| compound | space group | method | remark | mixing energy relative to Ge₂Sb₄S₃Te₅ and Sn₂Sb₄S₃Te₅ in the Pm structure [meV atom⁻¹] |
|---|---|---|---|---|
| SnGeSb₄S₃Te₅ | Pm | LDA | doubtful: it includes the strain energy of another functional's geometry | 8.538 |